Calculated properties

With RPBE//rev-vdW-DF2, we obtain for the reaction Ru(acac)2(CO)2* → Ru(acac)2(CO)* + CO* on Al-terminated RuAl(100) (acac: acetylacetonate) (remark: the barrier may be far too high, as the path may not begin at the reactant's lowest pose) a transition-state energy relative to the adsorbed reactant of 2.49 eV.
With HISS, we obtain for a V_Si defect in the near-interface region of SiO₂-on-Si₀.₇₅Ge₀.₂₅(110) with Si₀.₇₅Ge₀.₂₅ pseudomorphically strained to Si (Si₀.₇₅Ge₀.₂₅ side of interface 1, d = 8.7 Å, NN = 3 Ge + 1 Si) (remark: one site in one model; not converged with the cell's size; the same calculation in HSE06 missed its lab check) a (+1/0) charge transition level above the VBM of Si₀.₇₅Ge₀.₂₅ of 0.06 eV.
Calculations on a platinum atom occupying a gallium lattice site in wurtzite gallium(III) nitride (charge -1, spin 1, about C3v symmetry, nucleus: Ga with 4 N at 1.91 to 1.97 Å, 3.18 Å from the atom with the most spin, mean of 6 alike) with PBEsol on HSE06 geometries (remark: the isotropic part lacks core polarization) yield a Fermi contact term for ⁶⁹Ga of -7.33 MHz and a ⁶⁹Ga anisotropic hyperfine parameter b (A∥ = a + 2b) of 1.02 MHz.
With RPBE//r2SCAN+rVV10, we obtain for the etch step (*Si)GeH3 + H(g) → *Si• + GeH4(g) (H• breaking the last Ge-Si back bond, from the Ge side; once the site has reacted with 2 H2) on H-terminated Si₀.₅Ge₀.₅(100)-(2×1) with one H per dimer atom (reacting Ge (initial bonds H 1.53, H 1.53, H 1.54, Si 2.40 Å, 2.40 Å bond broken), 1.22 nm² cell area) (remark: r2SCAN+rVV10 missed its lab check on barriers; no saddle was found; one random arrangement of the alloy; semilocal DFT tends to lower or remove radicals' barriers) a ΔE_overall (maximum of later-state minus earlier-state energy, incl. desorption) of 0.07 eV.
With DFT-LDA, we obtain for layered hexagonal (held flat) ZnO with Li on 16.7% of the cation sites and In on 16.7% of the cation sites (stress-free, one quasi-random Zn32Li8In8O48 cell) (remark: not checked against measurements) an a-axis lattice constant of 3.428 Å and a lattice constant c of 4.425 Å.
Calculations on the reaction AlCl3(PMe3)* + PMe3(g) → AlCl3(PMe3)2* at a top Al atom (originally bonded to 3 O) on bare amorphous Al₂O₃ surface (1.11 nm² supercell) with RPBE//r2SCAN+rVV10 (remark: not checked against measurements; a state may be metastable; crowded by its periodic images; one patch of a glass that a learned potential made) yield a ΔE_rxn for the ligand-uptake step of 0.72 eV.
With PBEsol on HSE06 geometries, we obtain for Ag on Si's site in beta-Si3N4 (P63/m) (charge 0, spin 3/2, about Cs symmetry, nucleus: N with 2 Si at 1.67 to 1.68 Å and 1 Ag at 2.01 Å, 3.35 Å from the atom with the most spin, mean of 2 alike) a ¹⁴N isotropic hyperfine coupling constant of 4.87 MHz, an axial part b of the ¹⁴N hyperfine interaction (A∥ = a_iso + 2b) of 2.62 MHz, a C_Q(¹⁴N) of -1.75 MHz and a spin-up minus spin-down electron count in the atom's Voronoi cell of 0.281 electrons.
With r2SCAN ΔSCF, we obtain for a Ga atom (neighbours O at 1.80, 1.83, 1.84 and 1.99 Å; nearest metal In at 2.89 Å; 2.34 Å from the defect) at an O vacancy (charge +2; the missing O was bonded to 2 In and 1 Ga; nearest metals Ga at 2.3 Å, In at 2.5 Å, In at 2.6 Å, Zn at 2.9 Å and In at 3.1 Å) in amorphous indium gallium zinc oxide with an atomic ratio of In:Ga:Zn = 3:2:1 (remark: not checked against measurements; a learned potential made the glass; without the cell's charged background, about 0.2 eV higher per unit of positive charge) a Ga 2p core-level shift (CLS) from the mean Ga binding energy in the pristine film of 0.09 eV.
Calculations on an O atom (bonded to 2 In and 2 Zn; 2.42 Å from the defect) at an O vacancy with one H 2.7 Å away (charge -1; as H on metal; the missing O was bonded to 1 In, 1 Ga and 1 Zn; the metals nearest to the vacant site are In at 1.3 Å, Ga at 1.6 Å, Zn at 2.7 Å, In at 3.1 Å and Ga at 3.4 Å) in InGaZnO₄ quenched into the amorphous state at 270 K ps⁻¹ with HSE06 on r2SCAN geometries (remark: such values missed their lab check; a learned potential made the glass; metals trap two of the electrons, and in HSE06 such forms are almost never as stable as charge +1) yield a ¹⁷O quadrupole coupling constant (C_Q) of 1.93 MHz.
Calculations on the recoil ejection of Hf from the surface of initially bare monoclinic HfO2(-111), then modified (O replaced by 2 Cl: 3.1 per nm²) (kick along the outward normal to the Hf atom, which has 5 Hf-O and 1 Hf-Cl bonds to the surface and lies 2.63 Å below the highest atom, 1.31 nm² cell at 0 K) with r2SCAN+rVV10 on r2SCAN geometries (remark: not checked against measurements) yield a neutral Hf removal energy at frozen geometry of 24.07 eV.
Calculations on the reaction Ge-Ge + HF → Ge-F + H-Ge of one molecule with one Ge-Ge bond in amorphous-phase GeSe (at one 2.5 Å bond picked for a low product, with the attacked Ge bonded to 3 Se and 1 Ge, and the leaving Ge to 4 Ge at angles of 82°, 107° and 112° to the bond) with rev-vdW-DF2 on r2SCAN+rVV10 geometries (remark: the same calculation in r2SCAN+rVV10 missed its lab check on reaction energies; a learned potential made the glass) yield a product-state energy with the free molecule plus empty glass as the zero of energy (negative = more stable) of 0.03 eV.
Calculations on sulfur at a substitutional site next to a nitrogen interstitial in silicon-I (minimum-energy configuration at every charge state) with HSE06 hybrid DFT yield a lowest eigenvalue of the elastic dipole tensor in charge state +1, with the Fermi level at the VBM (positive for lattice expansion) of -1.1 eV, a second-largest principal value of the elastic dipole tensor P_ij at q = +1 with the Fermi level at the valence band edge (positive sign for expansion) of 1.2 eV and a maximum eigenvalue of the elastic dipole tensor P_ij for q = +1 and E_F = E_VBM (positive = expansive) of 19.1 eV.